Calculated properties

* InLuB2O6 (R-3): DFT-LDA (remark: doubtful: it includes the strain energy of another functional's geometry) ΔEf -2.86 eV per atom